Simulation summary

PBEsol run on CoVO₄ in Cmcm, No. 63, As_O center (2-fold site), sublattice concentration 1/24 finished: a-axis lattice constant = 5.466 Å, b-axis length = 8.390 Å, length of lattice vector c = 5.934 Å, mean dopant-site bond length (CN = 2) = 1.882 Å, ΔV_atom/V_atom = 7.691 %